First-principles data

When Cl on O's site next to F on O's site in monoclinic ZrO2 [P21/c] (charge -1, spin 1/2, on the O site with 3 Zr at a mean 2.09 Å and the O site with 3 Zr at a mean 2.09 Å, about C1 symmetry, nucleus: Zr with 6 O at 2.09 to 2.37 Å and 1 Cl at 2.49 Å, with the most spin) is calculated with DD-PBE0 on HSE06 geometries (remark: hardly checked against measurements for such a metal; this charge is never the stable one; much of the isotropic part may be the PAW potential's error; the isotropic part is numerically unsure by about 3 MHz; the orbital term is left out, and may be large; the isotropic part lacks core polarization), the isotropic component of the ⁹¹Zr hyperfine tensor is 50.3 MHz.
When a defect pair of H at an interstitial site and Hf-site W in HZO [#7] (polar orthorhombic phase, Hf and Zr in alternate (001) planes, charge +1, spin 1, about C1 symmetry, nucleus: Zr with 7 O at 2.03 to 2.27 Å, 3.37 Å from the atom with the most spin) is calculated with DD-PBE0 on HSE06 geometries (remark: hardly checked against measurements for such a metal; the isotropic part is numerically unsure by about 3 MHz; the isotropic part lacks core polarization), the isotropic component of the ⁹¹Zr hyperfine tensor is -7.54 MHz.
We ran HSE06 on Y on Hf's site next to Zr on Hf's site in monoclinic HfO2 [P21/c] (charge +1, spin 1, about C1 symmetry, nucleus: Zr with 7 O at 2.00 to 2.27 Å, part of the defect, 3.65 Å from the atom with the most spin) (remark: the isotropic part is numerically unsure by about 3 MHz; the isotropic part lacks core polarization) and found that its isotropic component of the ⁹¹Zr hyperfine tensor is 0.33 MHz.
We ran DD-PBE0 on HSE06 geometries on a defect pair of O-site N and O-site N in zircon (ZrSiO4) (charge +1, spin 1/2, about C1 symmetry, nucleus: Zr with 6 O at 2.06 to 2.42 Å and 2 N at 2.16 to 2.25 Å, 2.16 Å from the atom with the most spin) (remark: a lower, rearranged state exists; the isotropic part is numerically unsure by about 3 MHz; the isotropic part lacks core polarization) and found that its isotropic component of the ⁹¹Zr hyperfine tensor is 8.68 MHz.